Simulation summary

[PET-OMat-S (machine-learned potential)] CoAgCu4 in P4mm, (110) surface, 7.3 Å film: surface formation energy = 1.4 J m⁻²
[HSE06+D3(BJ)] TaMoWReSe8 in Pmm2: average volume per atom = 19 Å³/atom
[r²SCAN+rVV10] Mn3PtS8 in R-3m, sheet, 2 layers: average distance from each atom to its closest neighbor = 2.348 Å, vertical distance between the top and bottom atoms = 8.373 Å, average interlayer spacing = 5.746 Å
[HSE06] YB6 in Pm-3m, Te_B, 1/24 substitution: density of states N(E) averaged over approximately EF ± 0.4 eV = 0.118 states/eV per atom